{"compound": "Li8Hf7N12 (lithium hafnium nitride)", "space_group": "No. 12", "method": "r²SCAN", "crystal density [g/cc]": 8.61, "cohesive energy E_c [eV atom⁻¹]": 5.80}